{"compound": "cubic Y6In2N", "space_group": "Fm-3m", "method": "r²SCAN", "mass density [g/cm³]": 5.62, "E_compound − E_competing phases [meV per atom]": 62, "energy of cohesion [eV per atom]": 4.57, "density of states at the Fermi level [per eV per atom]": 0.81}
{"compound": "tetragonal GaTe", "space_group": "I4/mcm", "method": "r²SCAN+rVV10", "mass density [g/cm³]": 5.92, "E_compound − E_competing phases [meV per atom]": 185, "energy of cohesion [eV per atom]": 3.00, "lab value": "GaTe (monoclinic, C2/m): density = 5.44 g/cm³"}
{"compound": "Cu16Mg7TiSn8Te32", "space_group": "I-42m", "method": "r²SCAN+rVV10", "mass density [g/cm³]": 5.51, "E_compound − E_competing phases [meV per atom]": 50, "energy of cohesion [eV per atom]": 3.33}
{"compound": "6H hexagonal perovskite Ba3Cr2MoO9", "method": "r²SCAN", "mass density [g/cm³]": 6.41, "E_compound − E_competing phases [meV per atom]": -50, "energy of cohesion [eV per atom]": 5.74}
{"compound": "Ba2MnTiO6", "space_group": "R-3m", "method": "r²SCAN+U", "mass density [g/cm³]": 6.03, "E_compound − E_competing phases [meV per atom]": 26}
{"compound": "Ga2SiS", "space_group": "I-42d", "method": "r²SCAN+rVV10", "mass density [g/cm³]": 3.89, "E_compound − E_competing phases [meV per atom]": 56, "energy of cohesion [eV per atom]": 3.82}
{"compound": "RbCuMnTe2", "space_group": "I-4m2", "method": "r²SCAN+rVV10", "mass density [g/cm³]": 5.44, "E_compound − E_competing phases [meV per atom]": -11, "energy of cohesion [eV per atom]": 3.41}
{"compound": "orthorhombic Ir24O47", "space_group": "Amm2", "system": "nonmagnetic calculation", "method": "r²SCAN", "mass density [g/cm³]": 11.73, "energy of cohesion [eV per atom]": 5.20, "density of states at the Fermi level [per eV per atom]": 0.473}
{"compound": "monoclinic Zr5Si4", "space_group": "P21/c", "system": "nonmagnetic calculation", "method": "r²SCAN", "mass density [g/cm³]": 5.66, "energy of cohesion [eV per atom]": 6.19, "density of states at the Fermi level [per eV per atom]": 0.49, "lab value": "Zr5Si4 (P41212): density = 5.682 g/cm³ (X-ray)"}
{"compound": "orthorhombic Sr2La2CoFeO8", "space_group": "Amm2", "method": "r²SCAN", "mass density [g/cm³]": 6.33, "E_compound − E_competing phases [meV per atom]": -2, "energy of cohesion [eV per atom]": 5.91}
{"compound": "Y2IrGa8", "space_group": "P4/mmm", "method": "r²SCAN", "mass density [g/cm³]": 7.57, "E_compound − E_competing phases [meV per atom]": 34, "energy of cohesion [eV per atom]": 4.04, "density of states at the Fermi level [per eV per atom]": 0.34}
{"compound": "hexagonal Ti4GaN2", "space_group": "P63/mmc", "method": "r²SCAN", "mass density [g/cm³]": 5.41, "E_compound − E_competing phases [meV per atom]": 36, "energy of cohesion [eV per atom]": 5.82, "density of states at the Fermi level [per eV per atom]": 0.74}